one sulfur atom adsorbed on a 1T-phase ZrS2 monolayer was studied in PBEsol (remark: the same calculation in r2SCAN+rVV10 missed its lab check on barriers), where its hopping barrier along the easiest diffusion direction equals 0.498 eV.

a single Ni atom adsorbed on the Pt(111) surface at a biaxial tensile strain of 1.5% was studied in PBEsol, where its shortest distance to an Pt atom at the transition state of the lowest-barrier hop equals 2.33 Å, its Δz from the clean surface's topmost atom, at the saddle point of the hop with the lowest activation energy equals 1.66 Å, its Bader charge in the transition state (TS) of the easiest hop equals 0.35 e and its adatom spin moment magnitude (Hirshfeld) at the lowest-barrier hopping saddle point equals 0.78 μB.

Within rev-vdW-DF2, CH2NH* on Al-terminated NiAl(100) is found to have an adsorption-induced change in zero-point energy of 0.06 eV, a Bader charge on the adsorbate (net) of -1.58 e, a ΔΦ (after minus before adsorption) at one adsorbate per 1.0 nm² of -0.35 eV and a maximum harmonic vibrational wavenumber of the adsorbate of 3312 cm-1.

Li on Ti's site in cubic SrTiO3 in Pm-3m was studied in DD-RSH-CAM (remark: this charge state isn't settled), where its nearest-neighbour Li–O distance, charge state +1 equals 1.81 Å, its Δr(Li) from the lattice site, q = +1 equals 0.37 Å, its nearest-neighbour Li–O distance, charge state 0 equals 1.85 Å, its Δr(Li) from the lattice site, q = 0 equals 0.37 Å, its nearest-neighbour Li–O distance, charge state -3 equals 2.08 Å and its Δr(Li) from the lattice site, q = -3 equals 0.01 Å.

Within HSE06, the complex formed by a nitrogen atom occupying an oxygen lattice site and a nitrogen atom occupying an oxygen lattice site (NO–NO) in cubic magnesium oxide in Fm-3m, #225 (charge +3, spin 1/2, about C2v symmetry, nucleus: O with 6 Mg at 2.07 to 2.15 Å, 2.87 Å from the atom with the most spin, mean of 4 alike) is found to have a ¹⁷O isotropic hyperfine coupling constant of -3.00 MHz, a ¹⁷O anisotropic HFCC A_aniso (A∥ = A_iso + 2A_aniso) of -1.36 MHz, a nuclear quadrupole coupling constant of ¹⁷O of 0.47 MHz, a quadrupole asymmetry parameter of 0.46, a Voronoi spin population of the atom of 0.007 electrons and a PAW-sphere p spin population of the atom of 0.005 electrons.

Within HSE06 on r²SCAN geometries, an O atom (neighbours Ga at 2.00 Å (which has 5 O), In at 2.03 Å (5 O), In at 2.22 Å (6 O); 2.71 Å from the defect) at an O vacancy (charge 0; the missing O was bonded to 2 In and 1 Ga; nearest metals In at 1.7 Å, Ga at 1.9 Å, In at 2.4 Å, In at 3.4 Å and In at 3.4 Å) in amorphous In-Ga oxide (In:Ga = 2:1) (remark: such values missed their lab check; a learned potential made the glass; it may ionize in a larger cell) is found to have a ¹⁷O quadrupole coupling C_Q (eQV_zz/h) of 5.47 MHz and a η (EFG) of 0.14.

Within r²SCAN+rVV10, an unsupported 7-cation-layer Hf0.5Zr0.5O2 (100) slab cleaved from the antipolar Pbca phase (indices in the a, b, c = 10.0, 5.2, 5.1 Å setting, Hf/Zr alternating plane by plane, adsorbate-free) (remark: not checked against measurements) is found to have an absolute electrostatic potential energy difference between the vacuum regions on either side of the slab of 0.17 eV.

A C atom (bonded to 3 H and C) of intact adsorbed Pt(MeCp)Me3 on bare GaN (10-10) substrate (adsorbate coverage of 1.01 per nm²) was studied in PBEsol ΔSCF on r²SCAN+rVV10 geometries (remark: its lab check passed, but had no case like this; partly dissociated, with a bond stretched by over 18%; at best metastable, as a reacted form is lower), where its binding energy Eb of the carbon 1s level with respect to the vacuum level of the surface without adsorbates (calibrated to one measured line) equals 290.04 eV.

Within PBEsol, a copper interstitial defect (Cu_i) in monoclinic hafnia in P2_1/c, #14 (q = +1) is found to have an on-site spring constant k_min of copper in the most compliant direction of 2.7 eV/Å², a Cu self-force constant in the principal direction of intermediate stiffness of 11.6 eV/Å² and an on-site force constant of Cu along the stiffest direction of 19.6 eV/Å².

Mode I cleavage on (10-10) in hexagonal magnesium in P6_3/mmc, #194 (cut across the 1.83 Å interlayer gap) was studied in PBEsol on rescaled r²SCAN geometries (remark: not checked against measurements), where its Griffith work of fracture after relaxation in a 1×1 in-plane cell (both fracture surfaces together) equals 1.418 J/m², its rigid decohesion energy (sum over both surfaces, no relaxation) equals 1.437 J/m² and its peak cohesive stress in unrelaxed cleavage, approximated by the stress at r2SCAN's peak-stress opening equals 7.44 GPa.

The reaction Ge-O-H* + SiH3(NiPr2) → Ge-O-SiH3* + HNiPr2 (next cycle's ligand exchange; following O-H* + GeCl4 → O-GeCl3* + HCl and then O-GeCl3* + H2O → O-GeCl2(OH)* + HCl and then O-GeCl2(OH)* + H2O → O-GeCl(OH)2* + HCl and then O-GeCl(OH)2* + H2O → O-Ge(OH)3* + HCl; the grafted Ge is bonded to one O of the surface) on (101) surface of α-cristobalite SiO2 with 4.9 Q³ silanols per nm² (lateral cell size 1.63 nm²) was studied in rev-vdW-DF2//r²SCAN+rVV10 (remark: not checked against measurements), where its adsorption energy prior to reaction (negative values indicate binding) equals -0.92 eV, its net energy change from isolated reactants to isolated products equals -0.44 eV, its net energy change from isolated reactants to isolated products at the most favorable site examined equals -0.70 eV, its pre-desorption reaction energy E_rxn (vs. separated reactants) equals -1.06 eV and its desorption energy of the gaseous byproduct equals 0.62 eV.

Within rev-vdW-DF2, ZrCl4/W2N(001) (clean surface, tetragonal β-Mo2N-type phase) (molecular adsorption, coverage 0.68 nm⁻²) (remark: the surface is metastable, as it has a lower form) is found to have a d_min(Zr_ads-W_surf) of 2.95 Å.

Within HSE06, oxygen vacancy near the interface of silicon (001) with Al2O3 (bottom Si(001)/a-Al2O3 interface #2, 2.3 Å into the a-Al2O3, site bonded to 3 Al) (remark: one site in one model; includes a wider rearrangement of the stack; not converged with the cell's size; a lower structure may be missing; this method missed its lab check) is found to have an effective correlation energy U (negative for negative-U behavior), charge state +1 of 0.30 eV.

Within HSE06 on r²SCAN geometries, an O atom (bonded to 2 In and 1 Ga; 3.32 Å from the defect) at an O vacancy (charge 0; the missing O was bonded to 4 In; nearest metals In at 1.6 Å, In at 1.9 Å, In at 2.0 Å, In at 2.7 Å and In at 3.6 Å) in non-crystalline In–Ga–Zn oxide with [In]:[Ga]:[Zn] = 4:1:1 (remark: such values missed their lab check; a learned potential made the glass) is found to have a ¹⁷O quadrupole coupling C_Q (eQV_zz/h) of 5.52 MHz.

A cobalt atom occupying a hafnium lattice site (CoHf) in tetragonal hafnium silicate in I4_1/amd, #141 (charge -1, spin 2, about C2v symmetry, nucleus: Co with 6 O at 2.03 to 2.12 Å, part of the defect and with the most spin) was studied in r²SCAN on HSE06 geometries (remark: not checked against measurements), where its quadrupolar coupling constant CQ of ⁵⁹Co equals 186 MHz.

An O atom (neighbours Ga at 1.88 Å (which has 4 O), Ga at 2.09 Å (5 O), In at 2.15 Å (5 O)) in non-crystalline In–Ga–Zn oxide with [In]:[Ga]:[Zn] = 3:1:1 (quenched sample no. 6, free of defects) was studied in r²SCAN (remark: not checked against measurements; a learned potential made the glass), where its O 1s BE shift (initial state only) vs. mean O BE of the defect-free film equals -0.35 eV.